First-principles data

Task: estimate the ωB97M-V/SMD//B3LYP-D4 result for the Si-Ge bond-breaking step in wet etching of SiGe (modeled by the Si(GeH₃)(OH)₂-GeH₃ cluster) by liquid water (4 further explicit waters, in pure water, associative path) (remark: this method missed its lab check; in ωB97M-V/SMD it lies below a neighboring minimum, so is no barrier from that side).
Answer: Gibbs free energy of TS3 (H transfer) relative to the separated reactants at 25 °C 43.7 kJ mol⁻¹

Q: What does r2SCAN meta-GGA give for F on N's site with added H near the interface of Al2O3 on GaN(0001) (4.7 Å into the GaN from interface 1, the Ga face, (0001), of GaN against Al2O3) (remark: one site in one model; shallow levels aren't counted; its depth differs with its charge)?
A: The q(E_F = E_VBM), GaN is 3 e and the most stable defect charge when the Fermi energy is at the bottom of the GaN conduction band is 1 e.

Q: What does HSE06 ΔSCF on r2SCAN+rVV10 geometries give for a Br atom (bonded to Si of the surface) of reacted HBr (split into Br (on Si) and H (on Si)) on unpassivated Si(111) surface in the 2×2 adatom–rest-atom structure (coverage 0.65 per nm²) (remark: not checked against measurements; the real surface's full reconstruction is left out; other products may be lower)?
A: The Br 3d5/2 core-electron binding energy shift (ΔCEBE) relative to Br bound to H in an isolated HBr molecule is -3.52 eV.

Task: estimate the PBEsol on HSE06 geometries result for P replacing N next to B replacing Ga in wurtzite gallium nitride (space group P6₃mc) (charge +1, spin 1/2, about Cs symmetry, nucleus: Ga with 3 N at 1.92 to 1.93 Å and 1 P at 2.25 Å, 2.25 Å from the atom with the most spin, mean of 2 alike) (remark: this charge is never the stable one; the isotropic part lacks core polarization).
Answer: isotropic hyperfine parameter a(⁶⁹Ga) -23.2 MHz and dipolar hyperfine coupling T(⁶⁹Ga) (A∥ = A_iso + 2T) 3.14 MHz